compound & space group & system & method & remark & result & experimental value \\
\hline
CuP$_{4}$Se$_{4}$I & Cmce & at 300 K & r²SCAN+rVV10 & - & 50% quantile of the κ$_{L}$-weighted phonon frequency distribution for a 100 nm grain size 38 1/cm; 90% quantile of the κ$_{L}$-weighted phonon frequency distribution for a 100 nm grain size 121 1/cm & - \\
K$_{2}$TiF$_{6}$ & P$\bar{3}$m1 & conduction electrons & r²SCAN + spin-orbit coupling & The electrons are so heavy that they may hop rather than move in bands, which the calculation assumes & thermopower at 600 K for a doping level of 1e+18 cm⁻³ -914 uV/K; thermopower at 600 K for a doping level of 1e+19 cm⁻³ -716 uV/K; thermopower at 600 K for a doping level of 1e+20 cm⁻³ -518 uV/K; thermopower at 600 K for a doping level of 1e+21 cm⁻³ -318 uV/K & - \\
RbNaS & P4/nmm & - & r²SCAN and r²SCAN+rVV10 & - & highest polar LO phonon frequency 279 1/cm & - \\
Zr$_{3}$ON & R$\bar{3}$ & - & r2SCAN & - & u$_{rms}$,∥c(Zr, 298 K) 0.057 Å; Zr RMS displacement ⊥ c at 298 K 0.056 Å; u$_{rms}$,∥c(O, 298 K) 0.065 Å; O RMS displacement ⊥ c at 298 K 0.072 Å; u$_{rms}$,∥c(N, 298 K) 0.064 Å; N RMS displacement ⊥ c at 298 K 0.064 Å & - \\
DyCl3 & Cmcm & holes & HSE06 & - & thermopower at 900 K for a doping level of 1e+18 cm⁻³ 728 uV/K; thermopower at 900 K for a doping level of 1e+19 cm⁻³ 529 uV/K; thermopower at 900 K for a doping level of 1e+20 cm⁻³ 333 uV/K; thermopower at 900 K for a doping level of 1e+21 cm⁻³ 155 uV/K & - \\
potassium-intercalated graphite (KC$_{8}$) & - & - & r2SCAN & - & phonon energy ħω below which 50% of the resistivity ρ(77 K) arises 7.9 meV & - \\
Mg$_{3}$TeSe$_{2}$ & Cc & - & r²SCAN+rVV10 & - & phonon free energy at 50 K 33 meV atom⁻¹; phonon free energy at 100 K 28 meV atom⁻¹; phonon free energy at 200 K 8 meV atom⁻¹; phonon free energy at 298 K -22 meV atom⁻¹; phonon free energy at 600 K -157 meV atom⁻¹; phonon free energy at 1000 K -396 meV atom⁻¹ & - \\
Cu2CdO4 & I41/a & electrons & r²SCAN + spin-orbit coupling & The undoped crystal's own electrons and holes change the coefficient by 10 μV/K or more up to 10¹⁹ per cm³ at 600 K and up to 10²⁰ at 900 K, and the second set's often at heavier doping and lower temperature too. Those values hang on the gap, and on giving electrons and holes the same relaxation time. r2SCAN usually makes a gap too narrow. HSE06 gives these bands a gap of 1.76 eV & thermopower at room temperature for a doping level of 1e+18 cm⁻³ -628 uV/K; thermopower at room temperature for a doping level of 1e+19 cm⁻³ -430 uV/K; thermopower at room temperature for a doping level of 1e+20 cm⁻³ -233 uV/K; thermopower at room temperature for a doping level of 1e+21 cm⁻³ -66 uV/K & - \\
CaP$_{7}$ & P2$_{1}$/c & - & HSE06 + spin-orbit coupling & - & intrinsic S at 900 K -217 uV/K & - \\
SnS$_{2}$ & Fd$\bar{3}$m & - & r2SCAN & - & heat of formation -0.49 eV atom⁻¹ & SnS2 (hexagonal, P-3m1): formation enthalpy = -153.6 kJ/mol (298.15 K) \\
PtOF$_{2}$ & Pca2$_{1}$ & - & r²SCAN and r²SCAN+rVV10 & signs depend on the cell's orientation & electronic term of the EO tensor element r$_{13}$ 2.47 pm/V; electronic term of the EO tensor element r$_{51}$ 2.51 pm/V; electronic term of the EO tensor element r$_{23}$ -1.42 pm/V; electronic term of the EO tensor element r$_{33}$ 0.56 pm/V; electronic term of the EO tensor element r$_{42}$ -0.87 pm/V & - \\
Al$_{5}$C$_{3}$N & P6$_{3}$mc & - & r2SCAN & - & average on-site IFC (Al) 272 N/m; average on-site IFC (C) 320 N/m; average on-site IFC (N) 258 N/m & - \\